Simulation summary

| compound | case | functional | remark | log10 of the uptake rate on Mo(110) over that on chlorinated cristobalite (150 °C) | log10 of the uptake rate on Mo(110) over that on chlorinated cristobalite (250 °C) | log10 of the uptake rate on Mo(110) over that on chlorinated cristobalite (350 °C) |
|---|---|---|---|---|---|---|
| bare Mo(110) versus α-cristobalite SiO2(101) with 4.9 Cl per nm² | initial uptake of bis(ethylbenzene)molybdenum with no inhibitor, gas-phase precursor at a pressure of 10 Pa | transition-state theory on optB88-vdW//r²SCAN+rVV10 (no better than guessing on published processes) | r2SCAN+rVV10 missed its lab check on sticking probabilities; first steps on ideal surfaces, not a film's selectivity; this approach missed its lab check on selectivity; uptake on Mo(110) may be too high; uptake on chlorinated cristobalite is rough | 24.5 | 20.6 | 18.0 |